Relaxed structures from a DFT study of interstitial H near the interface of SiO2 on the polar faces of 4H-SiC (model 3)

They can include metastable forms and reference structures, such as a clean host or a free molecule. Learned potentials proposed many of the starting structures, and made any amorphous part.

A periodic cell (C91H9O62Si119, net moment 1 μB), relaxed in r2SCAN:
281
Lattice="11.0972 0 0 -0.4268 11.089 0 -0.2774 0.1456 26.3739" pbc="T T T"
C 4.128 4.503 0.586
C 3.278 7.492 0.57
C 0.043 0.059 0.728
C 8.037 0.795 0.652
C 5.034 1.532 0.679
C 1.964 2.191 0.732
C 10.134 3.019 0.709
C 7.14 3.771 0.657
C 1.159 5.228 0.724
C 6.317 6.716 0.739
C 5.513 9.652 0.656
C 9.302 5.974 0.773
C 0.338 8.18 0.771
C 8.514 8.99 0.801
C 2.42 10.417 0.822
Si 3.721 2.759 1.215
Si 2.87 5.746 1.246
Si 9.777 1.27 1.255
Si 6.742 2.034 1.289
Si 0.731 3.504 1.315
Si 8.854 4.249 1.302
Si 5.855 4.988 1.285
Si -0.1 6.463 1.348
Si 8.034 7.211 1.323
Si 5.017 7.948 1.281
Si 7.178 10.191 1.35
Si 4.194 10.891 1.262
Si 2.033 8.664 1.355
Si 10.234 9.453 1.387
Si 1.63 0.551 1.6
C 3.728 2.767 3.146
C 9.735 1.282 3.181
C 6.732 2.027 3.18
C 0.752 3.504 3.21
C 8.86 4.242 3.197
C 5.864 4.986 3.175
C 2.89 5.736 3.159
C -0.092 6.465 3.232
C 8.021 7.222 3.21
C 5.014 7.947 3.179
C 2.044 8.671 3.243
C 7.17 10.169 3.222
C 4.174 10.894 3.179
C 10.182 9.431 3.265
C 1.619 0.549 3.391
Si 6.306 0.304 3.83
Si 8.444 2.514 3.818
Si 5.442 3.261 3.801
Si 2.464 4.006 3.809
Si 10.57 4.742 3.842
Si 7.582 5.48 3.819
Si 4.589 6.221 3.813
Si 6.728 8.437 3.83
Si 3.748 9.174 3.843
Si 3.349 1.053 3.867
Si 0.316 1.798 3.888
Si 1.616 6.949 3.853
Si 9.731 7.701 3.861
Si 0.773 9.891 3.927
Si 8.884 10.658 3.855
C 6.307 0.299 5.725
C 8.443 2.516 5.719
C 5.449 3.261 5.703
C 2.468 4.005 5.715
C 10.578 4.744 5.738
C 7.584 5.48 5.717
C 4.593 6.221 5.712
C 1.617 6.955 5.747
C 6.728 8.432 5.726
C 3.746 9.178 5.74
C 8.875 10.652 5.748
C 3.335 1.05 5.755
C 0.327 1.792 5.769
C 9.726 7.699 5.753
C 0.767 9.905 5.801
Si 6.73 2.027 6.335
Si 8.87 4.248 6.342
Si 5.872 4.988 6.334
Si 1.617 0.558 6.39
Si 9.719 1.289 6.369
Si 3.748 2.778 6.354
Si 0.764 3.518 6.37
Si 2.894 5.725 6.36
Si -0.089 6.469 6.374
Si 8.014 7.205 6.353
Si 5.02 7.94 6.356
Si 2.047 8.674 6.395
Si 10.149 9.419 6.398
Si 7.162 10.153 6.356
Si 4.178 10.898 6.369
C 9.723 1.284 8.246
C 6.728 2.023 8.219
C 3.74 2.776 8.237
C 8.878 4.252 8.225
C 5.87 4.989 8.222
C 8.02 7.207 8.239
C 5.017 7.937 8.247
C 7.163 10.144 8.245
C 1.612 0.558 8.285
C 0.768 3.517 8.261
C 2.89 5.728 8.253
C -0.084 6.479 8.266
C 2.042 8.679 8.286
C 10.151 9.423 8.29
C 4.169 10.896 8.252
Si 7.162 3.757 8.825
Si 10.996 0.062 8.919
Si 8.015 0.786 8.852
Si 5.01 1.54 8.861
Si 2.047 2.287 8.907
Si 10.153 3.007 8.864
Si 4.16 4.493 8.876
Si 1.187 5.243 8.902
Si 9.306 5.983 8.87
Si 6.314 6.716 8.858
Si 3.313 7.442 8.911
Si 0.336 8.2 8.934
Si 8.45 8.919 8.909
Si 5.451 9.661 8.874
Si 2.464 10.406 8.906
C 8.008 0.774 10.725
C 5 1.539 10.746
C 10.153 2.997 10.744
C 7.166 3.759 10.689
C 6.323 6.719 10.737
C -0.109 0.069 10.832
C 2.05 2.293 10.817
C 4.151 4.494 10.771
C 1.181 5.246 10.803
C 9.323 5.988 10.757
C 3.304 7.438 10.822
C 8.46 8.91 10.825
C 5.448 9.654 10.76
C 2.46 10.411 10.802
C 0.342 8.214 10.856
Si 6.727 2.026 11.276
Si 8.885 4.251 11.303
Si 5.88 4.99 11.3
Si 1.612 0.564 11.432
Si 9.672 1.297 11.418
Si 0.745 3.521 11.404
Si 8.028 7.164 11.429
Si 5.029 7.924 11.384
Si 7.159 10.143 11.38
Si 4.177 10.896 11.383
Si 3.766 2.784 11.459
Si 2.877 5.707 11.467
Si -0.081 6.483 11.456
Si 2.055 8.702 11.484
Si 10.154 9.442 11.507
C 6.721 2.006 13.087
C 8.911 4.263 13.126
C 5.862 4.995 13.117
C 1.612 0.597 13.316
C 9.619 1.308 13.345
C 0.714 3.526 13.286
C 5.033 7.891 13.259
C 7.145 10.119 13.256
C 4.196 10.892 13.268
C 3.797 2.79 13.441
C 2.871 5.686 13.429
C -0.057 6.495 13.377
C 8.033 7.119 13.358
C 2.086 8.731 13.422
C 10.16 9.469 13.473
Si 6.329 0.342 13.767
Si 0.245 1.804 13.837
Si 6.745 8.361 13.84
Si 3.367 1.033 13.911
Si 8.289 2.662 13.854
Si 5.653 3.309 13.885
Si 10.518 4.768 13.88
Si 7.542 5.274 13.877
Si 4.638 6.148 13.858
Si 2.394 3.923 14.036
Si 1.656 7.005 14.029
Si 9.721 7.692 14.011
Si 3.86 9.17 13.958
Si 8.783 10.669 13.993
Si 0.812 10.002 14.062
C 7.17 3.737 15.105
O 6.45 0.562 15.384
O 3.43 0.854 15.535
O 0.098 1.873 15.45
O 10.214 4.833 15.512
O 4.858 5.949 15.47
H 9.707 7.659 15.495
O 6.707 8.261 15.467
O 4.228 9.154 15.592
O 8.462 10.685 15.629
O 2.055 3.646 15.671
O 1.78 7.204 15.668
O 1.021 10.251 15.71
H 7.176 3.731 16.19
Si 7.113 11.109 16.448
Si 1.02 2.654 16.517
Si 5.55 8.754 16.491
Si 2.407 0.175 16.589
Si 10.516 4.887 17.098
Si 4.713 6.053 17.068
Si 1.869 6.76 17.222
O 1.712 1.453 17.334
O 6.301 9.959 17.278
O 7.916 1.208 17.457
O 0.008 3.435 17.51
O 0.59 5.881 17.495
O 3.179 5.87 17.484
O 5.208 7.541 17.504
O 5.52 4.87 17.793
O 2.736 10.536 17.804
O 9.324 5.494 18.018
O 1.838 7.858 18.409
Si 7.612 1.674 18.953
O 7.049 3.187 19
Si 5.735 4.106 19.199
Si 9.635 6.269 19.438
O 10.518 7.649 19.417
Si 2.594 10.534 19.417
O 4.479 3.173 19.617
O 6.538 0.689 19.68
Si 0.92 8.223 19.708
O 9.008 1.62 19.773
O 1.168 9.834 19.826
O 3.846 9.617 19.91
O 8.187 6.677 20.008
O 3.079 0.94 20.056
H 8.322 9.71 20.054
O 5.989 5.219 20.342
O 10.433 5.171 20.344
O 5.891 7.873 20.5
Si 3.86 2.182 20.753
Si 6.781 6.555 20.784
Si 4.789 8.936 21.033
O 1.369 7.626 21.158
Si 6.292 0.603 21.294
Si 9.064 1.695 21.381
O 5.04 1.548 21.668
O 2.932 3.052 21.744
O 5.592 10.162 21.747
O 9.421 3.193 21.828
Si 10.367 4.497 21.811
O 10.142 0.665 21.992
O 7.617 1.235 21.976
O 3.826 8.129 22.039
O 2.803 5.7 22.081
Si 2.478 7.277 22.287
O 0.704 4.141 22.436
O 7.115 6.394 22.365
Si 2.306 4.255 22.614
O 9.657 5.576 22.761
O 8.746 9.642 23.241
Si 8.268 6.004 23.419
Si 9.51 11.062 23.43
O 2.021 7.601 23.846
O -0.118 11.02 24.099
O 2.717 4.191 24.196
O 8.676 7.285 24.299
O 9.039 0.839 24.45
Si 8.065 8.747 24.407
O 7.788 4.911 24.481
O 6.458 8.622 24.505
O 7.147 2.435 24.646
O 5.292 4.146 24.589
O 5.969 11.108 24.647
O 4.085 6.414 24.741
O 3.966 9.119 24.669
Si 3.174 7.739 25.035
Si 3.927 4.831 25.092
Si 7.601 0.997 25.173
Si 6.769 3.884 25.179
Si 5.392 9.68 25.174
Si 0.83 0.396 25.547
O 1.37 1.971 25.685
O 8.547 9.447 25.775
O 1.753 10.552 25.77
H 4.764 1.66 25.953
H 9.89 3.188 25.984
H 0.828 5.367 25.999
H 6.058 6.86 26.018
H 0.06 8.337 26.047
H 9.061 6.134 26.058

A periodic cell (C91H9O62Si119, net moment 1 μB), relaxed in r2SCAN:
281
Lattice="11.0972 0 0 -0.4268 11.089 0 -0.2774 0.1456 26.3739" pbc="T T T"
C 8.038 0.786 0.646
C 4.13 4.494 0.581
C 3.279 7.483 0.564
C 0.043 0.05 0.722
C 5.035 1.523 0.672
C 1.964 2.182 0.726
C 10.135 3.01 0.702
C 7.141 3.762 0.652
C 1.16 5.219 0.718
C 6.318 6.707 0.734
C 5.514 9.643 0.65
C 9.303 5.965 0.767
C 0.338 8.171 0.765
C 8.515 8.981 0.795
C 2.421 10.408 0.815
Si 9.777 1.261 1.248
Si 3.721 2.75 1.209
Si 2.871 5.737 1.24
Si 6.743 2.025 1.283
Si 0.731 3.495 1.309
Si 8.855 4.24 1.296
Si 5.856 4.979 1.279
Si -0.099 6.454 1.342
Si 8.035 7.202 1.317
Si 5.018 7.939 1.275
Si 2.034 8.655 1.349
Si 7.179 10.182 1.344
Si 4.194 10.882 1.256
Si 10.235 9.444 1.381
Si 1.63 0.541 1.594
C 3.728 2.757 3.139
C 9.735 1.273 3.175
C 6.733 2.018 3.174
C 0.752 3.495 3.204
C 8.86 4.233 3.191
C 5.865 4.977 3.17
C 2.89 5.727 3.153
C -0.092 6.456 3.226
C 8.022 7.213 3.204
C 5.015 7.938 3.173
C 2.045 8.662 3.236
C 7.171 10.16 3.216
C 4.175 10.885 3.173
C 10.182 9.422 3.258
C 1.62 0.54 3.384
Si 6.306 0.295 3.824
Si 8.445 2.506 3.812
Si 5.442 3.252 3.795
Si 2.464 3.997 3.803
Si 10.571 4.733 3.836
Si 7.582 5.472 3.813
Si 4.589 6.212 3.807
Si 1.616 6.94 3.847
Si 6.729 8.428 3.824
Si 3.748 9.165 3.836
Si 8.885 10.649 3.848
Si 3.35 1.044 3.86
Si 0.317 1.79 3.881
Si 9.732 7.692 3.855
Si 0.773 9.882 3.921
C 6.307 0.29 5.719
C 3.336 1.041 5.748
C 8.443 2.508 5.713
C 5.449 3.252 5.696
C 2.468 3.996 5.709
C 10.579 4.735 5.731
C 7.584 5.471 5.711
C 4.593 6.212 5.705
C 1.617 6.946 5.741
C 9.726 7.691 5.747
C 6.728 8.423 5.72
C 3.746 9.169 5.733
C 8.875 10.643 5.742
C 0.327 1.783 5.762
C 0.767 9.897 5.795
Si 6.73 2.018 6.329
Si 3.748 2.769 6.348
Si 8.87 4.239 6.336
Si 5.872 4.979 6.327
Si 8.014 7.196 6.347
Si 5.02 7.932 6.35
Si 7.163 10.144 6.35
Si 1.617 0.549 6.383
Si 9.719 1.28 6.363
Si 0.764 3.509 6.364
Si 2.894 5.716 6.354
Si -0.089 6.46 6.368
Si 2.047 8.665 6.389
Si 10.149 9.411 6.391
Si 4.178 10.89 6.362
C 9.722 1.276 8.239
C 6.727 2.014 8.213
C 3.74 2.768 8.231
C 8.878 4.244 8.219
C 5.869 4.98 8.215
C 2.89 5.719 8.246
C 8.02 7.198 8.233
C 5.016 7.929 8.24
C 7.163 10.136 8.239
C 4.169 10.887 8.245
C 1.612 0.549 8.278
C 0.768 3.508 8.254
C -0.084 6.47 8.26
C 2.042 8.67 8.28
C 10.151 9.415 8.284
Si 8.014 0.777 8.845
Si 7.162 3.748 8.818
Si 10.996 0.054 8.912
Si 5.01 1.532 8.854
Si 2.047 2.278 8.901
Si 10.153 2.999 8.858
Si 4.159 4.484 8.87
Si 1.188 5.234 8.894
Si 9.305 5.974 8.864
Si 6.313 6.707 8.85
Si 3.313 7.434 8.905
Si 0.336 8.191 8.928
Si 8.449 8.911 8.903
Si 5.451 9.652 8.867
Si 2.464 10.397 8.9
C 8.008 0.766 10.719
C 4.999 1.531 10.739
C 10.153 2.99 10.738
C 7.166 3.751 10.683
C 6.32 6.71 10.729
C -0.109 0.062 10.823
C 2.05 2.284 10.811
C 4.151 4.485 10.765
C 1.182 5.237 10.794
C 9.322 5.979 10.752
C 3.303 7.429 10.817
C 8.459 8.901 10.819
C 5.447 9.646 10.753
C 2.459 10.402 10.795
C 0.341 8.206 10.851
Si 6.727 2.018 11.27
Si 8.884 4.243 11.297
Si 5.879 4.981 11.294
Si 1.611 0.556 11.425
Si 9.672 1.289 11.412
Si 0.744 3.512 11.398
Si -0.081 6.474 11.447
Si 8.027 7.155 11.421
Si 5.028 7.915 11.378
Si 7.158 10.135 11.374
Si 4.176 10.887 11.377
Si 3.765 2.776 11.453
Si 2.877 5.698 11.46
Si 2.054 8.694 11.479
Si 10.153 9.434 11.5
C 6.721 1.998 13.081
C 8.91 4.255 13.12
C 5.861 4.986 13.111
C 7.144 10.111 13.25
C 1.612 0.589 13.31
C 9.618 1.301 13.338
C 0.714 3.518 13.28
C 5.032 7.882 13.253
C 4.194 10.883 13.261
C 3.796 2.781 13.436
C 2.871 5.677 13.423
C -0.05 6.482 13.368
C 8.024 7.107 13.351
C 2.085 8.722 13.417
C 10.161 9.47 13.469
Si 6.326 0.334 13.76
Si 0.245 1.795 13.831
Si 8.288 2.654 13.848
Si 6.743 8.354 13.836
Si 3.366 1.025 13.906
Si 5.652 3.3 13.879
Si 10.518 4.758 13.876
Si 7.539 5.264 13.871
Si 4.638 6.14 13.852
Si 2.393 3.916 14.03
Si 1.658 6.996 14.025
Si 9.721 7.683 13.982
Si 3.859 9.162 13.953
Si 8.779 10.666 13.987
Si 0.813 9.995 14.059
C 7.168 3.728 15.098
O 6.442 0.555 15.377
O 0.099 1.864 15.445
O 3.428 0.844 15.53
O 10.213 4.83 15.507
O 4.859 5.941 15.465
O 6.707 8.256 15.463
O 4.227 9.146 15.587
O 8.454 10.687 15.621
O 2.054 3.64 15.665
O 1.784 7.195 15.663
O 1.019 10.245 15.705
H 7.174 3.722 16.184
Si 7.106 11.108 16.444
Si 1.02 2.648 16.512
Si 5.549 8.748 16.486
Si 2.405 0.168 16.586
Si 10.516 4.882 17.093
Si 4.715 6.045 17.063
Si 1.871 6.752 17.218
O 1.716 1.451 17.33
O 6.298 9.955 17.272
O 7.903 1.212 17.45
O 0.007 3.428 17.503
O 0.592 5.873 17.491
O 3.181 5.863 17.481
O 5.209 7.534 17.499
H 9.924 10.324 17.744
O 5.522 4.862 17.788
O 2.731 10.527 17.801
O 9.325 5.489 18.014
O 1.84 7.852 18.404
H 10.001 10.58 18.437
Si 7.61 1.668 18.951
O 7.049 3.182 19.007
Si 5.733 4.102 19.197
Si 9.638 6.26 19.436
O 10.523 7.637 19.419
Si 2.6 10.523 19.416
O 4.476 3.169 19.614
O 6.541 0.678 19.679
Si 0.925 8.21 19.707
O 9.007 1.609 19.769
O 1.182 9.819 19.841
O 3.859 9.612 19.9
O 8.191 6.666 20.008
O 3.083 0.93 20.052
O 5.984 5.217 20.337
O 10.434 5.157 20.337
O 5.901 7.871 20.499
Si 3.86 2.175 20.749
Si 6.783 6.549 20.782
Si 4.795 8.931 21.029
O 1.373 7.603 21.153
Si 6.292 0.598 21.292
Si 9.065 1.687 21.377
O 5.041 1.545 21.665
O 2.93 3.04 21.741
O 5.594 10.157 21.747
O 9.428 3.182 21.826
Si 10.37 4.489 21.806
O 10.139 0.65 21.982
O 7.618 1.23 21.974
O 3.829 8.122 22.031
O 2.817 5.688 22.079
Si 2.485 7.265 22.282
O 0.708 4.14 22.434
O 7.114 6.384 22.363
Si 2.31 4.246 22.611
O 9.657 5.568 22.754
O 8.747 9.631 23.235
Si 8.269 5.994 23.415
Si 9.51 11.05 23.424
O 2.025 7.59 23.84
O -0.117 11.012 24.092
O 2.72 4.181 24.194
O 8.677 7.274 24.295
O 9.04 0.829 24.443
Si 8.066 8.737 24.401
O 7.792 4.9 24.476
O 6.459 8.612 24.5
O 7.147 2.425 24.641
O 5.295 4.138 24.584
O 5.97 11.099 24.641
O 4.088 6.405 24.737
O 3.967 9.11 24.663
Si 3.176 7.73 25.03
Si 3.93 4.822 25.088
Si 7.602 0.988 25.167
Si 6.771 3.875 25.174
Si 5.393 9.671 25.169
Si 0.83 0.388 25.54
O 1.37 1.962 25.678
O 8.547 9.438 25.769
O 1.754 10.543 25.764
H 4.765 1.651 25.947
H 9.89 3.179 25.978
H 0.829 5.359 25.993
H 6.059 6.851 26.012
H 0.06 8.328 26.041
H 9.061 6.125 26.052

A periodic cell (C91H9O62Si119, charge -1), relaxed in r2SCAN:
281
Lattice="11.0972 0 0 -0.4268 11.089 0 -0.2774 0.1456 26.3739" pbc="T T T"
C 4.125 4.495 0.6
C 3.279 7.48 0.573
C 0.042 0.048 0.729
C 8.035 0.786 0.661
C 5.032 1.522 0.684
C 1.963 2.18 0.736
C 10.134 3.008 0.711
C 7.133 3.761 0.664
C 1.159 5.217 0.73
C 6.317 6.705 0.742
C 5.512 9.642 0.661
C 9.303 5.961 0.774
C 0.337 8.167 0.774
C 8.515 8.981 0.808
C 2.419 10.405 0.821
Si 3.72 2.748 1.227
Si 9.777 1.259 1.264
Si 6.739 2.023 1.302
Si 0.731 3.494 1.323
Si 8.852 4.237 1.307
Si 5.853 4.98 1.298
Si 2.868 5.736 1.259
Si 8.035 7.199 1.329
Si 5.018 7.936 1.288
Si 4.192 10.88 1.27
Si -0.1 6.451 1.356
Si 2.034 8.653 1.361
Si 10.236 9.441 1.395
Si 7.178 10.18 1.359
Si 1.63 0.539 1.604
C 3.729 2.755 3.149
C 9.738 1.269 3.183
C 6.733 2.015 3.185
C 0.754 3.492 3.212
C 8.861 4.229 3.197
C 5.865 4.975 3.181
C 2.891 5.725 3.166
C -0.09 6.452 3.235
C 8.024 7.209 3.212
C 5.016 7.934 3.182
C 2.047 8.658 3.244
C 7.172 10.156 3.225
C 4.176 10.881 3.18
C 10.185 9.419 3.267
C 1.623 0.536 3.391
Si 6.308 0.291 3.839
Si 8.447 2.502 3.827
Si 5.444 3.25 3.811
Si 2.466 3.994 3.82
Si 7.584 5.467 3.826
Si 4.591 6.209 3.825
Si 6.731 8.424 3.839
Si 3.354 1.041 3.873
Si 0.32 1.786 3.895
Si 10.572 4.728 3.851
Si 1.617 6.937 3.864
Si 9.734 7.688 3.869
Si 3.751 9.161 3.852
Si 0.776 9.878 3.934
Si 8.888 10.645 3.863
C 6.313 0.285 5.726
C 8.448 2.502 5.72
C 5.452 3.249 5.705
C 2.473 3.991 5.72
C 10.582 4.729 5.741
C 7.588 5.463 5.716
C 4.597 6.208 5.718
C 6.732 8.417 5.727
C 3.752 9.164 5.743
C 8.881 10.638 5.748
C 3.345 1.037 5.752
C 0.333 1.778 5.769
C 1.621 6.942 5.752
C 9.73 7.684 5.754
C 0.774 9.891 5.801
Si 6.734 2.014 6.342
Si 5.877 4.975 6.345
Si 1.629 0.545 6.391
Si 9.725 1.275 6.378
Si 3.754 2.764 6.364
Si 0.768 3.503 6.382
Si 8.874 4.232 6.354
Si 2.898 5.712 6.373
Si -0.086 6.454 6.386
Si 8.018 7.186 6.359
Si 5.026 7.927 6.369
Si 2.053 8.661 6.407
Si 10.156 9.405 6.407
Si 7.169 10.139 6.366
Si 4.185 10.885 6.379
C 9.732 1.268 8.245
C 6.733 2.01 8.215
C 3.75 2.762 8.243
C 8.883 4.235 8.23
C 5.876 4.974 8.228
C 8.025 7.184 8.23
C 7.171 10.128 8.244
C 1.632 0.546 8.268
C 0.775 3.501 8.264
C 2.895 5.714 8.26
C -0.08 6.461 8.269
C 5.024 7.922 8.252
C 2.051 8.664 8.289
C 10.16 9.407 8.285
C 4.18 10.881 8.255
Si 7.169 3.739 8.837
Si -0.077 0.049 8.912
Si 8.02 0.772 8.858
Si 5.022 1.525 8.873
Si 2.055 2.27 8.914
Si 10.159 2.989 8.883
Si 4.166 4.479 8.886
Si 1.19 5.227 8.915
Si 9.309 5.967 8.883
Si 6.323 6.702 8.869
Si 3.321 7.43 8.925
Si 8.456 8.895 8.911
Si 5.462 9.646 8.892
Si 2.475 10.392 8.914
Si 0.342 8.185 8.951
C 7.997 0.767 10.714
C 10.156 2.968 10.749
C 7.171 3.741 10.7
C 6.327 6.701 10.747
C -0.049 0.071 10.783
C 5.01 1.524 10.757
C 2.062 2.28 10.822
C 4.159 4.479 10.778
C 1.185 5.228 10.813
C 9.324 5.967 10.768
C 3.314 7.423 10.834
C 0.338 8.207 10.85
C 8.458 8.857 10.792
C 5.467 9.639 10.766
C 2.479 10.394 10.807
Si 6.739 2.007 11.295
Si 8.898 4.222 11.312
Si 5.887 4.975 11.308
Si 1.628 0.546 11.428
Si 9.674 1.198 11.444
Si 0.738 3.495 11.408
Si 8.032 7.152 11.439
Si 5.045 7.917 11.399
Si 7.227 10.132 11.403
Si 4.198 10.872 11.392
Si 3.774 2.768 11.464
Si 2.881 5.693 11.471
Si -0.08 6.483 11.457
Si 2.045 8.686 11.481
Si 10.102 9.497 11.524
C 6.732 1.987 13.113
C 8.91 4.259 13.135
C 5.868 4.981 13.124
C 1.619 0.576 13.324
C 0.723 3.506 13.3
C 5.047 7.873 13.284
C 7.105 10.082 13.29
Si 8.871 10.639 13.345
C 4.206 10.874 13.282
C 9.627 1.368 13.376
C 3.805 2.775 13.447
C 2.877 5.669 13.437
C -0.052 6.469 13.383
C 8.034 7.12 13.394
C 2.1 8.707 13.42
C 10.247 9.388 13.492
Si 6.348 0.313 13.789
Si 3.376 1.016 13.913
Si 0.255 1.787 13.852
Si 8.3 2.663 13.882
Si 5.662 3.297 13.898
Si 10.522 4.747 13.878
Si 7.546 5.271 13.889
Si 4.644 6.131 13.864
Si 6.748 8.364 13.894
Si 2.402 3.909 14.033
Si 1.654 6.988 14.024
Si 9.741 7.669 14.039
Si 3.857 9.147 13.954
Si 0.832 9.968 14.072
C 7.159 3.748 15.12
O 6.462 0.515 15.405
O 3.448 0.857 15.547
O 0.125 1.816 15.483
O 10.226 4.803 15.52
O 4.855 5.92 15.487
H 9.709 7.606 15.523
O 6.678 8.338 15.536
O 4.154 9.112 15.607
O 2.064 3.632 15.679
O 1.76 7.177 15.672
O 1.046 10.245 15.73
H 7.169 3.736 16.205
O 8.414 10.636 16.267
H 9.562 0.178 16.374
Si 1.044 2.64 16.527
Si 5.464 8.751 16.528
Si 2.432 0.171 16.597
Si 6.919 11.15 16.659
Si 10.514 4.863 17.101
Si 4.686 6.019 17.077
Si 1.848 6.743 17.221
O 1.74 1.449 17.361
O 6.052 9.99 17.402
O 0.021 3.414 17.52
O 3.149 5.842 17.493
O 0.566 5.873 17.525
O 5.167 7.507 17.526
O 7.521 1.391 17.555
O 5.47 4.835 17.842
O 2.752 10.544 17.833
O 9.314 5.451 18.033
O 1.818 7.849 18.409
Si 7.428 1.756 19.094
O 6.974 3.289 19.302
Si 5.627 4.185 19.311
Si 9.616 6.239 19.445
O 10.497 7.624 19.442
Si 2.571 10.536 19.438
O 4.385 3.231 19.732
Si 0.902 8.214 19.706
O 6.374 0.745 19.811
O 8.876 1.571 19.805
O 1.135 9.831 19.817
O 8.155 6.627 20.014
O 3.8 9.611 19.964
O 3.063 0.931 20.109
O 10.417 5.149 20.364
O 5.813 5.383 20.377
O 5.962 8.017 20.527
Si 3.784 2.192 20.835
Si 6.747 6.632 20.797
Si 4.766 8.961 21.078
O 1.37 7.638 21.162
Si 6.186 0.644 21.427
Si 8.993 1.676 21.411
O 4.952 1.612 21.808
O 2.795 3.012 21.805
O 9.37 3.175 21.829
Si 10.308 4.484 21.83
O 5.469 10.205 21.865
O 10.093 0.653 21.992
O 3.851 8.043 22.035
O 7.558 1.234 22.055
O 2.733 5.665 22.095
Si 2.466 7.253 22.289
O 7.071 6.452 22.379
O 0.618 4.146 22.524
Si 2.223 4.242 22.67
O 9.577 5.569 22.75
O 8.749 9.63 23.248
Si 8.211 6.021 23.429
Si 9.503 11.054 23.439
O 2.023 7.594 23.849
O -0.118 11.028 24.092
O 2.67 4.195 24.24
O 8.666 7.28 24.316
Si 8.063 8.745 24.419
O 9.036 0.824 24.464
O 7.71 4.935 24.482
O 6.456 8.628 24.508
O 5.25 4.088 24.604
O 7.166 2.437 24.655
O 4.083 6.393 24.741
O 3.968 9.105 24.668
O 5.958 11.114 24.66
Si 3.177 7.724 25.041
Si 3.907 4.814 25.114
Si 7.598 0.994 25.189
Si 6.739 3.872 25.192
Si 5.387 9.679 25.183
Si 0.828 0.388 25.55
O 1.371 1.961 25.686
O 8.547 9.446 25.782
O 1.751 10.54 25.767
H 4.761 1.652 25.96
H 9.891 3.175 25.986
H 0.831 5.357 26.005
H 6.058 6.847 26.022
H 9.064 6.121 26.06
H 0.06 8.324 26.051
